Task: estimate the harmonic transition-state theory on RPBE//rev-vdW-DF2 result for the reaction SiF3* → SiF2* + F* on Si-terminated ZrSi2(021) (axes c < a < b) (remark: the barrier may be too low, as DFT didn't follow the whole path).
Answer: log10 k_f(200 °C) in s⁻¹ 1.8, log10 k_f(300 °C) in s⁻¹ 3.7, log10 k_f(400 °C) in s⁻¹ 5.1 and common logarithm of the rate constant of the back reaction in s⁻¹ per site, at 300 °C and unit coverages 3.9

Task: estimate the rev-vdW-DF2//r2SCAN+rVV10 result for the etch step (*As)2(*AsCl)InCl → the surface without it + InCl(g) (InCl leaving; once the site has reacted with 1 Cl2) on clean InAs(110) (1.57 nm² cell) (remark: not checked against measurements; it's only for a move to another site; other bonds change too; the saddle covers only part of the step; the saddle may be that of another motion).
Answer: energy barrier 1.57 eV, transition-state energy relative to the adsorbed products 0.53 eV and overall barrier including desorption (largest rise from any state to a later one) 1.78 eV

Task: estimate the r2SCAN on r2SCAN+rVV10 geometries result for a C atom (bonded to O and Co, and to N of the surface; one of 2 alike) of intact adsorbed dicobalt hexacarbonyl tert-butylacetylene on bare β-Si3N4 (0001) surface (coverage 0.67 per nm²) (remark: the surface is metastable, as it has a lower form; partly dissociated, with a bond stretched by over 18%; at best metastable, as a reacted form is lower; a bond of the surface opens; less sure, as electrons probably drifted into a level that the hole pulls down).
Answer: q_Bader(C) with the core hole (hole charge included) 0.17 e and core-hole-induced increase in the adsorbate's Bader electron count (overestimates CT) 1.19

Q: What does HSE06 on r2SCAN geometries give for an O atom (bonded to 2 In and 1 Ga; to 2 In and 2 Ga without the defect; 1.45 Å from the defect) at an O vacancy (charge +2; the missing O was bonded to 2 In and 1 Ga; nearest metals In at 2.0 Å, Ga at 2.1 Å, Ga at 2.5 Å, In at 2.7 Å and Ga at 3.3 Å) in amorphous InGaZnO4 (cooled at 3 K/ps) (remark: such values missed their lab check; a learned potential made the glass)?
A: The electric quadrupole coupling constant C_Q of the O-17 nucleus is 5.10 MHz.

Q: What does r²SCAN give for an In atom (bonded to 5 O; 3.81 Å from the defect) at an O vacancy with one H 3.6 Å away (charge -1; as H on metal; the missing O was bonded to 1 In and 2 Ga; the metals nearest to the vacant site are In at 1.5 Å, Ga at 1.7 Å, In at 2.5 Å, Ga at 3.0 Å and Ga at 3.3 Å) in indium gallium oxide (amorphous, 1 In per 2 Ga) (remark: not checked against measurements; a learned potential made the glass; metals trap two of the electrons, and in HSE06 such forms are almost never as stable as charge +1; without the cell's charged background, about 0.2 eV higher per unit of positive charge; with the core hole its sign may differ)?
A: The initial-state In 1s core-level binding energy shift relative to the In average in the defect-free film is 0.05 eV and the initial-state In 1s core-level shift (CLS) from the same atom's binding energy in the pristine structure is -0.01 eV.

Q: What does r2SCAN+rVV10 give for the reaction Hf-O + HCl → Hf-Cl + H-O of one molecule with one Hf-O bond in HfAl2O5 glass (at one 2.3 Å bond picked for a low transition state, with the attacked Hf bonded to 7 O, and the leaving O to 2 Al and 1 Hf at angles of 99° and 128° to the bond, in the product) (remark: a learned potential made the glass; other bonds change too; the molecule falls apart with no barrier; the attacked bond doesn't fully break)?
A: The Hf–O distance (attacked atom to leaving atom) is 2.43 Å, the distance between the attacked Hf and the Cl of the molecule is 2.55 Å, the d(Cl_molecule–H_transferred) is 2.46 Å and the distance between the leaving-group oxygen and the transferring hydrogen is 0.98 Å.

Q: What does PBE0-D3(BJ)/SMD//B3LYP-D4 give for the cleavage of the Si-H bond of SiH(CH3)2-H (a cluster model of hydrogen-rich SiC or SiCO) by OH⁻ in aqueous solution (3 further explicit waters, etchant at 1 mol/L, associative path) (remark: this method missed its lab check; in ωB97M-V/SMD it lies below a neighboring minimum, so is no barrier from that side)?
A: The ΔG(separated reactants → H-transfer TS3) at 25 °C is 34.1 kJ mol⁻¹.

Task: estimate the r2SCAN+rVV10 result for CoCp(CO)2 adsorbed on hydroxylated monoclinic HfO2(001), with 7.6 bridging OH per nm² (coverage 0.95 per nm², intact).
Answer: shortest O_ads–Hf_surf bond distance 2.57 Å and largest Δd(Co-C) on adsorption 0.019 Å

Q: What does RPBE//rev-vdW-DF2 give for the reaction Ti(C6H6)2(g) + 2 SiH4(g) → TiSi2(s) + C6H6(g) + 3 C2H2(g) + 4 H2(g) (remark: this method missed its lab check, putting depositions too far uphill)?
A: The ΔE_elec of reaction is 4.60 eV, the free energy change of the reaction at 200 °C, 1 bar of each gas is 0.91 eV, the free energy change of the reaction at 300 °C, 1 bar of each gas is 0.21 eV and the free energy change of the reaction at 400 °C, 1 bar of each gas is -0.49 eV.

Q: What does r2SCAN+rVV10//rev-vdW-DF2 give for the reaction CoCp(CO)2* → CoCp(CO)* + CO* on Si-terminated CoSi2(111) precovered with 8.1 Cl per nm² (1.49 nm² cell) (remark: the same calculation in rev-vdW-DF2 missed its lab check on clean surfaces' barriers; the surface itself rearranges; it binds differently on the clean surface)?
A: The TS energy shift, covered minus clean surface, gas-referenced is 1.34 eV.

Q: What does r²SCAN give for interstitial O at the threading mixed (a+c) dislocation in AlN (P63mc, No. 186) (Burgers vector 1/3⟨11-23⟩, line along [0001], glide plane (1-100), lowest core structure found, one defect per 10.0 Å of line) (remark: this method missed its lab check in Si; may not be converged with the cell's size)?
A: The binding energy to the dislocation (positive = attractive) at a Fermi level 0.9 eV above the VBM is 4.76 eV and the binding energy to the dislocation (positive = attractive) at a Fermi level 3.58 eV above the VBM is 5.66 eV.

Task: estimate the HSE06 result for the complex formed by a Ge substitutional on Zr and a N substitutional on O (Ge_Zr–N_O) in monoclinic ZrO2 (in its lowest form at each charge) (remark: not checked against measurements).
Answer: ΔE_form at ε_vol = -1.5% (hydrostatic), q = +1, E_F at VBM -12 meV, ΔE_form at ε_vol = +1.5% (hydrostatic), q = +1, E_F at VBM -1 meV, strain-induced shift in formation energy under -2% in-plane biaxial strain on (001), q = +1, E_F = E_VBM -215 meV, ΔE^f (q = +1, E_F = E_v, σ ∥ [100], ε = -1%) -29 meV and ΔE^f (q = +1, E_F = E_v, σ ∥ [100], ε = +1%) 22 meV